Crystal & Symmetry & Case & Method & Remark & Result \\
\hline
ZnCdMgO₃ & P3m1 & +0.5% biaxial strain in the (0001) plane & MACE-MPA-0 (machine-learned potential) & - & E_strained − E_unstrained 0.300 meV atom⁻¹; average in-plane stress (tensile positive) 0.694 GPa \\
Li₂N₂S₃O₃ & C2 & +2% uniaxial strain along [100] & PET-OMat-S (machine-learned potential) & - & E_strained − E_unstrained 0.552 meV atom⁻¹; σ_uniaxial (tensile > 0) 0.573 GPa \\
cesium strontium chloride & Cmcm & -0.75% biaxial strain in the (100) plane & SevenNet-l3i5+D3(BJ) (machine-learned potential) & - & E_strained − E_unstrained 0.500 meV atom⁻¹; average in-plane stress (tensile positive) -0.320 GPa \\
ordered Cd₀.₂₅Hg₀.₇₅Se & P4̄3m & -1.5% biaxial strain in the (001) plane & DFT-LDA & - & E_strained − E_unstrained 1.570 meV atom⁻¹; average in-plane stress (tensile positive) -0.627 GPa \\
ordered InTe₀.₅Se₀.₂₅S₀.₂₅ & P3m1 & +0.5% uniaxial strain along [11-20] & PBE+D3 & - & E_strained − E_unstrained 0.097 meV atom⁻¹; σ_uniaxial (tensile > 0) 0.211 GPa \\
rock-salt InN & Fm-3m & +0.8% uniaxial strain along [001] & GFN1-xTB (tight binding) & - & E_strained − E_unstrained 0.904 meV atom⁻¹; σ_uniaxial (tensile > 0) 2.162 GPa \\
alpha-gallium mononitride & - & +2.4% biaxial strain in the (10-10) plane & PBEsol+D3(BJ) & - & E_strained − E_unstrained 14.93 meV atom⁻¹; average in-plane stress (tensile positive) 8.579 GPa \\
InGa2P3 & P3m1 & -2.4% biaxial strain in the (11-20) plane & DFT (PBE) & - & E_strained − E_unstrained 12.65 meV atom⁻¹; average in-plane stress (tensile positive) -3.795 GPa \\
ordered Mg₀.₅Zn₀.₅O & P4̄m2 & +1.5% shear strain between [100] and [001] & rigid-ion Morse (force field) & - & E_strained − E_unstrained 0.523 meV atom⁻¹; shearing stress 0.940 GPa \\
PbO & - & sheet, +2% uniaxial strain along a shortest lattice vector & r2SCAN meta-GGA & - & E_strained − E_unstrained 1.831 meV atom⁻¹; σ2D (uniaxial, tensile positive) 0.937 N/m \\
TiPbS₃ & R3m & +2% uniaxial strain along [11-20] & rev-vdW-DF2 & - & E_strained − E_unstrained 2.086 meV atom⁻¹; σ_uniaxial (tensile > 0) 1.520 GPa \\
titanium(IV) oxide & Fd3̄m & +1.5% biaxial strain in the (001) plane & PET-OMAD-S (machine-learned potential) & - & E_strained − E_unstrained 2.035 meV atom⁻¹; average in-plane stress (tensile positive) 0.903 GPa \\
RbBr & Pm-3m & +2.25% shear strain between [001] and [110] & DFT-LDA & - & E_strained − E_unstrained 0.561 meV atom⁻¹; shearing stress 0.255 GPa \\
Cu₂Ni₃Co₂ & Cm & +1.6% uniaxial strain along [001], other dimensions held & PET-OMat-S (machine-learned potential) & - & E_strained − E_unstrained 2.215 meV atom⁻¹; σ_uniaxial (tensile > 0) 3.953 GPa \\
A-type lanthanum sesquioxide & - & -3% biaxial strain in the (0001) plane, other dimensions held & DFT (PBEsol) & doubtful & E_strained − E_unstrained 34.84 meV atom⁻¹ \\
Ga₂CuAgSe₄ & I4̄ & -0.75% uniaxial strain along [110] & MACE-MPA-0 (machine-learned potential) & - & E_strained − E_unstrained 0.233 meV atom⁻¹; σ_uniaxial (tensile > 0) -0.413 GPa \\
α-LiGaO2 & R-3m & -0.5% uniaxial strain along [0001] & DFT (PBEsol) & - & E_strained − E_unstrained 0.205 meV atom⁻¹; σ_uniaxial (tensile > 0) -1.018 GPa \\
orthorhombic tridymite (SiO2) & C2221 & +2% biaxial strain in the (001) plane, other dimensions held & PET-MAD-S 1.6 (machine-learned potential) & - & E_strained − E_unstrained 2.240 meV atom⁻¹; average in-plane stress (tensile positive) 1.321 GPa \\
HfS2 & - & sheet, +1.5% uniaxial strain in its plane, at right angles to a shortest lattice vector & DFT (PBEsol) & - & E_strained − E_unstrained 1.710 meV atom⁻¹; σ2D (uniaxial, tensile positive) 1.185 N/m \\
RuCoAl2 & P4/mmm & -1% uniaxial strain along [110] & PET-OMat-S (machine-learned potential) & - & E_strained − E_unstrained 0.978 meV atom⁻¹; σ_uniaxial (tensile > 0) -2.512 GPa \\
ScAlN2 & C2/m & +1.6% biaxial strain in the (010) plane, other dimensions held & CHGNet 0.3.0 (machine-learned potential) & - & E_strained − E_unstrained 7.341 meV atom⁻¹; average in-plane stress (tensile positive) 7.072 GPa \\
ordered Sn₀.₅Si₁.₅GeC & Pm & -1.6% biaxial strain in the (010) plane & SevenNet-0 (machine-learned potential) & - & E_strained − E_unstrained 4.695 meV atom⁻¹; average in-plane stress (tensile positive) -2.855 GPa \\
TiVCN & R3m & -1% uniaxial strain along [0001] & PET-OMAD-S (machine-learned potential) & - & E_strained − E_unstrained 1.079 meV atom⁻¹; σ_uniaxial (tensile > 0) -3.846 GPa \\
γ-nitrate of potash & - & +2% uniaxial strain along [1-100] & DFT (PBE) & - & E_strained − E_unstrained 0.370 meV atom⁻¹; σ_uniaxial (tensile > 0) 0.490 GPa \\